r²SCAN run on elpasolite Rb2KScF6 (Fm-3m) (remark: doubtful) finished: mh* (harmonic average over directions) = 5.775 mₑ
PBE run on O₄SiSn (Cmmm) (remark: doubtful) finished: mh* (harmonic average over directions) = 1.379 mₑ
PBE run on Pb₅S₄Se (C2/m) (remark: doubtful) finished: mh* (harmonic average over directions) = 0.146 mₑ
LDA run on BeZnSnGeP4 (I-4), +0.75% shear strain between [001] and [110] finished: mh* (harmonic average over directions) = 0.216 mₑ
PBEsol run on Al₅As₃PSb (R3m) finished: mh* (harmonic average over directions) = 0.276 mₑ, isotropic shear modulus μ (Hill approximation) = 37.73 GPa, E_VRH = 95.86 GPa, elastic tensor component C11 = 126.5 GPa, elastic tensor component C12 = 43.85 GPa
PBEsol run on TiGeSiO6 (P2), -1.2% uniaxial strain along [001] finished: mh* (harmonic average over directions) = 2.450 mₑ, energy difference ΔE with respect to the unstrained lattice = 0.605 meV atom⁻¹, applied uniaxial stress (σ > 0 for tension) = -0.864 GPa
r2SCAN+D3(BJ) run on O₈Sn₇Zn (Pmm2) finished: mh* (harmonic average over directions) = 2.320 mₑ
r2SCAN+rVV10 run on CaO₆SrTi₂ (Pmm2) (remark: doubtful) finished: mh* (harmonic average over directions) = 1.332 mₑ
r²SCAN run on As₃N₅ (Imm2), biaxially strained by +2.4% in the (100) plane finished: mh* (harmonic average over directions) = 1.429 mₑ, energy difference ΔE with respect to the unstrained lattice = 5.847 meV atom⁻¹, average of the two in-plane principal stresses (tension taken as positive) = 3.641 GPa
PBE run on I₆LiNaO₁₆ (P4̄), biaxially strained by -1.6% in the (100) plane (remark: doubtful: the cells may differ in a second way, such as a distortion that only some of them made, so their differences needn't come from the stated change) finished: mh* (harmonic average over directions) = 3.421 mₑ, energy difference ΔE with respect to the unstrained lattice = -0.268 meV atom⁻¹, average of the two in-plane principal stresses (tension taken as positive) = -0.563 GPa
PBE+D3(BJ) run on Mo₄S₃Se₃Te₂ (P3m1) (remark: doubtful: the gap is so narrow that the bands may be inverted) finished: mh* (harmonic average over directions) = 0.965 mₑ
PBEsol run on ClCsO₃ (Pnma) (remark: doubtful) finished: mh* (harmonic average over directions) = 4.920 mₑ